With r2SCAN+rVV10, we obtain for trigonal Ge3Te2Se(10-10) surface [P3m1] (terminated by a half layer of GeTe, with GeSe beneath, from the bulk band edges) an electron affinity χ of 4.14 eV.